Calculations on WF6_ad on the Si termination of tetragonal WSi2(112) already bearing H adatoms at an areal density of 7.2 nm⁻² (1.24 nm² cell) with r2SCAN+rVV10//rev-vdW-DF2 (remark: the same calculation in rev-vdW-DF2 missed its lab check on clean surfaces; the layer rearranges into a higher form than its reference, and a lower one may exist) yield an adsorption energy, with more negative values meaning stronger binding of -1.18 eV and an adsorption energy relative to that on the clean surface (positive = destabilized) of 0.25 eV.
With HSE06 ΔSCF on r2SCAN+rVV10 geometries, we obtain for an N atom (in C7H11NZr; bonded to 2 C and Zr, and to Hf of the surface) of the adsorbed product of the step O-H* + O-Zr(C5H5)(NMe2)2* → (O)2Zr(C5H5)(NMe2)* + HNMe2 (earlier: ZrCp(NMe2)3 binds at O-H and loses NMe2 as HNMe2) on HfO2(-111) (monoclinic, hydroxylated, 2.3 terminal OH nm⁻² + 2.3 bridging OH nm⁻²) (coverage 0.76 per nm²) (remark: its lab check passed, but had no case like this; the product may have lower forms) an EB(N 1s) (adsorbate-free surface E_vac = 0, calibrated to one experimental line) of 403.10 eV.
Calculations on one fluorine atom introduced into the amorphous Ta50C25N25 structure (mean over cells, without zero-point energy) with PBEsol on rescaled r2SCAN geometries (remark: not checked against measurements; a site's energy may be too low, if the glass itself settled; a most stable site has a host atom moved to another place, and a lower one may have been missed; an unconverged hop may be higher; the glass itself settled at a site, which makes this unsure; for H in metallic glasses such barriers are mostly above the measured ones; a learned potential made the glass) yield an Ea,diff of 2.83 eV.
With DFT-HSE06, we obtain for Pt_Mg in magnesia (MgO) (Fm-3m, no. 225) (charge 0, spin 1, about Oh symmetry, nucleus: Mg with 6 O at 2.02 to 2.11 Å, 4.25 Å from the atom with the most spin, mean of 6 alike) (remark: the isotropic part lacks core polarization) a ²⁵Mg HFC principal component Aii (smallest in magnitude) of -2.03 MHz, a ²⁵Mg A-tensor eigenvalue ranked second by absolute value of -2.03 MHz and a largest-magnitude ²⁵Mg A-tensor eigenvalue of -2.80 MHz.
Calculations on Pb_Sn in free-standing monolayer 1T-SnSe2 with DFT-HSE06 (remark: such values missed their lab check) yield a transition level ε(0/−1) measured from the VBM of 1.31 eV, a transition level ε(0/−1) measured down from the CBM of 0.22 eV, a (0/-1) transition level referenced to vacuum of -5.27 eV, a transition level ε(−1/−2) measured from the VBM of 1.82 eV, a transition level ε(−1/−2) measured down from the CBM of -0.30 eV and a (-1/-2) transition level referenced to vacuum of -4.76 eV.
Calculations on GaN (F-43m) (in tension along [110], other stresses relaxed) with DFT-r2SCAN (remark: on a coarse k-mesh that may miss the band edges) yield a bandgap at the r2SCAN peak stress of 0.80 eV.
With DFT-r2SCAN, we obtain for an O atom (bonded to 3 In and 1 Ga; 3.95 Å from the defect) at an O vacancy holding two H (charge 0; as two H on metals; the missing O was bonded to 2 In and 1 Ga; nearest metals In at 1.8 Å, Ga at 2.0 Å, In at 2.9 Å, Zn at 3.1 Å and In at 3.3 Å) in amorphous multicomponent oxide with In, Ga and Zn cations in a mole ratio of 3:1:1 (remark: not checked against measurements; a learned potential made the glass; includes a lasting rearrangement of the glass; with the core hole its sign may differ) an initial-state O 1s core-level binding energy shift relative to the O average in the defect-free film of 0.68 eV and a change in the atom's initial-state O 1s binding energy on introducing the defect of 0.17 eV.
Calculations on a regular Si atom (as a self-trapping site) near the interface of amorphous HfO2 on amorphous SiO2 (2.2 Å into the amorphous SiO2 from interface 1, at a site bonded to 4 O) with HISS (remark: one site in one model; a metastable level in HSE06; the same calculation in HSE06 missed its lab check) yield a trap energy ET − EV for the -1/-2 transition, with respect to the a-HfO2 valence band of 6.14 eV.
With transition-state theory on r2SCAN+rVV10, we obtain for an individual In atom on the (100) surface of Cu (remark: this method missed its lab check on barriers) a rate constant k_hop(25 °C) per path, easiest direction of 4.7e+07 s⁻¹, a rate constant k_hop(100 °C) per path, easiest direction of 4e+08 s⁻¹, a rate constant k_hop(250 °C) per path, easiest direction of 4.7e+09 s⁻¹ and a rate constant k_hop(400 °C) per path, easiest direction of 1.8e+10 s⁻¹.
With DFT-r2SCAN, we obtain for β-phase Ga2O3 (C2/m) at a doping level of 1.6×10²¹ cm⁻³ (Re substituting for 4.17% of the Ga atoms) (periodic array of neutral dopants, site beside 6 O, at the undoped r2SCAN lattice, site symmetry m) (remark: not checked against measurements) an avg. NN bond length at the Re atom of 2.067 Å, a distance from Re to its closest neighboring atom of 2.019 Å, a maximum nearest-neighbor (NN) distance d_max of Re of 2.117 Å, a Re displacement from the substitutional site of 0.04 Å, a total magnetization per dopant atom of 2.19 Bohr magnetons and an average distance from the original host atom to its nearest neighbors before substitution of 1.998 Å.
With TASK, we obtain for a Si vacancy near the interface of SiO2 on the (11-20) face of 4H-SiC (0.7 Å into the 4H-SiC from interface 1, at a site bonded to 3 C + 1 O) (remark: one site in one model; a metastable level in HSE06; the defect moves or rebonds away from this site; includes a wider rearrangement of the stack; its rebonding leaves an atom further out short of a bond; the same calculation in HSE06 missed its lab check) a defect level (0/-1) above EV of 4H-SiC of 2.93 eV and a defect level (-1/-2) above EV of 4H-SiC of 2.07 eV.
Calculations on the gas-phase protonolysis Ta(N(CH3)2)5 + N2H4 → Ta(N(CH3)2)4(NH2NH) + HN(CH3)2 with r2SCAN-D4//ωB97X-D3(BJ) (remark: the same calculation in ωB97M-V missed its lab check on transition metals' reaction enthalpies) yield a molar reaction enthalpy ΔrH at T = 298 K of -22.8 kJ mol⁻¹.